MnCo2Zn3 (Cmmm, #65) was studied in PBEsol+DMFT, where its largest long-lived d-shell local moment in the paramagnetic state equals 3.121 μB and its max. instantaneous d moment equals 3.325 μB.

Mn3Co4Ga (I4/mmm, #139) was studied in PBEsol+DMFT, where its largest long-lived d-shell local moment in the paramagnetic state equals 3.287 μB and its max. instantaneous d moment equals 3.502 μB.

Within PBEsol+DMFT, Co3Si2 (R-3m) is found to have a largest long-lived d-shell local moment in the paramagnetic state of 0.214 μB, a max. instantaneous d moment of 1.380 μB and a quasiparticle mass renormalisation of 1.469.

Within PBEsol+DMFT, Y3NiIn5 (P-62m, #189) is found to have a largest long-lived d-shell local moment in the paramagnetic state of 0.043 μB, a max. instantaneous d moment of 1.001 μB and a quasiparticle mass renormalisation of 1.031.

Within PBEsol+DMFT, SrPd2SnP (I4mm, #107) (biaxial ε∥ = -2.4%, (001) plane) is found to have a largest long-lived d-shell local moment in the paramagnetic state of 0.016 μB, a max. instantaneous d moment of 0.687 μB and a quasiparticle mass renormalisation of 1.015.

CrTe2 (C2/m, #12) was studied in PBEsol+DMFT, where its largest long-lived d-shell local moment in the paramagnetic state equals 3.052 μB and its max. instantaneous d moment equals 3.333 μB.

NbSn2Te3SSe2 (Cm, #8) was studied in PBEsol+DMFT, where its largest long-lived d-shell local moment in the paramagnetic state equals 0.152 μB, its max. instantaneous d moment equals 1.687 μB and its quasiparticle mass renormalisation equals 1.060.

Ni7Cu3 (C2/m, #12) was studied in PBEsol+DMFT, where its largest long-lived d-shell local moment in the paramagnetic state equals 0.310 μB, its max. instantaneous d moment equals 1.019 μB and its quasiparticle mass renormalisation equals 2.207.